First-principles data

Within DFT-r2SCAN, CoNbSi (Pnma) is found to have a second-order elastic constant C44 of 157 GPa, a second-order elastic constant C55 of 150 GPa and a second-order elastic constant C66 of 174 GPa.
Zn2Ca3Si2 (C2/m) was studied in DFT-r2SCAN, where its second-order elastic constant C11 equals 85.5 GPa, its second-order elastic constant C12 equals 27.3 GPa, its second-order elastic constant C13 equals 35.3 GPa, its second-order elastic constant C22 equals 105 GPa, its second-order elastic constant C23 equals 31.4 GPa and its second-order elastic constant C33 equals 81.2 GPa.
TaAsO4 (P-1) was studied in DFT-r2SCAN, where its second-order elastic constant C11 equals 129 GPa, its second-order elastic constant C12 equals 34.1 GPa, its second-order elastic constant C13 equals 35.1 GPa, its second-order elastic constant C22 equals 154 GPa, its second-order elastic constant C23 equals 9.6 GPa and its second-order elastic constant C33 equals 96.1 GPa.
BiRuY4 (C2/c) was studied in DFT-r2SCAN, where its second-order elastic constant C46 equals -4.7 GPa.
OsLi5O6 (C2/m) was studied in DFT-r2SCAN, where its second-order elastic constant C46 equals -9.5 GPa.
AuScSb2 (Cm) was studied in DFT-r2SCAN, where its second-order elastic constant C44 equals 52.2 GPa, its second-order elastic constant C55 equals 10.8 GPa, its second-order elastic constant C66 equals 16.5 GPa, its second-order elastic constant C15 equals -7.5 GPa, its second-order elastic constant C25 equals -4.8 GPa and its second-order elastic constant C35 equals -2.4 GPa.
C16H20FeN14S2 (P-1) was studied in r2SCAN+rVV10, where its second-order elastic constant C11 equals 20.9 GPa, its second-order elastic constant C12 equals 12.9 GPa, its second-order elastic constant C13 equals 15.1 GPa, its second-order elastic constant C22 equals 24.7 GPa, its second-order elastic constant C23 equals 17.7 GPa and its second-order elastic constant C33 equals 41.2 GPa.
BaTe2F10 (C2/c) was studied in r2SCAN+rVV10, where its second-order elastic constant C11 equals 57.4 GPa, its second-order elastic constant C12 equals 24.3 GPa, its second-order elastic constant C13 equals 22.4 GPa, its second-order elastic constant C22 equals 67.8 GPa, its second-order elastic constant C23 equals 26.7 GPa and its second-order elastic constant C33 equals 46.4 GPa.
AlAgGeSe4 (I-4) was studied in r2SCAN+rVV10, where its second-order elastic constant C16 equals -0.9 GPa.
SnN2S2 (C2/m) was studied in r2SCAN+rVV10, where its second-order elastic constant C11 equals 88.2 GPa, its second-order elastic constant C12 equals 23.0 GPa, its second-order elastic constant C13 equals 4.1 GPa, its second-order elastic constant C22 equals 87.4 GPa, its second-order elastic constant C23 equals 4.5 GPa and its second-order elastic constant C33 equals 13.3 GPa.
Within DFT-r2SCAN, In4YCa (Pmmm) is found to have a second-order elastic constant C44 of 28.1 GPa, a second-order elastic constant C55 of 38.9 GPa and a second-order elastic constant C66 of 42.3 GPa.
Within DFT-r2SCAN, Sr3MgGa (Cmcm) is found to have a second-order elastic constant C11 of 41.8 GPa, a second-order elastic constant C12 of 13.7 GPa, a second-order elastic constant C13 of 6.8 GPa, a second-order elastic constant C22 of 31.3 GPa, a second-order elastic constant C23 of 13.3 GPa and a second-order elastic constant C33 of 45.6 GPa.
Within DFT-r2SCAN, K3Cu2HP4O14 (P-1) is found to have a second-order elastic constant C11 of 187 GPa, a second-order elastic constant C12 of 33.3 GPa, a second-order elastic constant C13 of 29.3 GPa, a second-order elastic constant C22 of 67.1 GPa, a second-order elastic constant C23 of 20.2 GPa and a second-order elastic constant C33 of 48.1 GPa.
Within DFT-r2SCAN, HfRhSr2O6 (Fm-3m) is found to have a second-order elastic constant C11 of 362 GPa, a second-order elastic constant C12 of 91.7 GPa and a second-order elastic constant C44 of 75.0 GPa.
MgMnCr2Se6 (R3) was studied in DFT-r2SCAN, where its second-order elastic constant C15 equals 0.1 GPa.
Within DFT-r2SCAN, Mo5W6Ta (Immm) is found to have a second-order elastic constant C44 of 126 GPa, a second-order elastic constant C55 of 168 GPa and a second-order elastic constant C66 of 125 GPa.